CoNi5Si6 in Pmm2, neutral antisite silicon on the nickel sublattice (SiNi) (site 2 of 5), 48 atoms per supercell, pure elements as reference | PBEsol | defect formation energy: 3.08 eV
Co3Cu3S8 in R-3m, neutral antisite copper on the cobalt sublattice (CuCo), 28 atoms per supercell, pure elements as reference | HSE06 (remark: doubtful: it includes the strain energy of another functional's geometry) | defect formation energy: 2.42 eV
Cr2FeGaN in P4/mmm, neutral antisite iron on the gallium sublattice (FeGa), 30 atoms per supercell, pure elements as reference | r²SCAN (remark: doubtful: the cell may not be fully relaxed) | defect formation energy: 0.25 eV
BaRh6Ge4 in P-6m2, neutral Ge vacancy (10-fold site), 33-atom cell, from the pure elements | PBEsol | defect formation energy: 3.50 eV
SnSi15 in P3m1, neutral Si vacancy (site 8 of 15), 64-atom cell, Sn-rich | MACE-MPA-0 (machine-learned potential) (remark: doubtful: the cells may differ in a second way, such as a distortion that only some of them made, so their differences needn't come from the stated change) | defect formation energy: 2.88 eV
Ga3Al2PAs4 in P1, neutral Al-on-As antisite (site 4 of 4), 30-atom cell, from the pure elements | r²SCAN (remark: doubtful) | defect formation energy: 2.96 eV
InGaAl4As6 in Cm, neutral As vacancy (site 2 of 6), 36-atom cell, from the pure elements | vdW-DF-C09 (remark: doubtful: it includes the strain energy of another functional's geometry) | defect formation energy: 3.20 eV
SrYAl4 in F-43m, neutral Al vacancy, 24-atom cell, from the pure elements | PBEsol | defect formation energy: 1.78 eV